Within DFT (r2SCAN), Al2 O6 Sr1 Th1 [P4/mmm] is found to have a theoretical Eg of 4.42 eV. Nb2 Nd2 O10 Ti1 [P2₁/c] was studied in r2SCAN+rVV10, where its formation energy equals -3.37 eV atom⁻¹. Within DFT (r2SCAN), Cs3 Ni1 O3 [C2/m] (remark: the magnetic order is undecided) is found to have a maximum local magnetic moment of 1.78 μB, a net magnetization of 0.00 T and an energy by which FM order is favored over the best competing order of -1 meV per magnetic atom. YAl2Ge2 [P-3m1] was studied in DFT (r2SCAN), where its volumetric mass density equals 4.63 g cm⁻³, its cohesive energy of the solid equals 4.30 eV atom⁻¹ and its density of states at the Fermi level equals 0.29 per eV per atom. Within r2SCAN+U, Cr1 F5 O1 Ta1 [P1] is found to have a volumetric mass density of 4.50 g cm⁻³. Within DFT-PBE, Ru7 Sm1 [Fm3̄m] (remark: 4f moments left out) is found to have a magnetic moment of 0.00 Bohr magnetons per atom. Cd1 Hf4 In2 [Cmmm] was studied in DFT (r2SCAN), where its volumetric mass density equals 11.76 g cm⁻³, its energy above the lowest-energy combination of other phases equals 37 meV per atom, its cohesive energy of the solid equals 4.63 eV atom⁻¹ and its density of states at the Fermi level equals 0.59 per eV per atom. Within DFT (r2SCAN), Cu1 Mn3 V4 [Im3̄m] is found to have a formation energy of -0.08 eV atom⁻¹.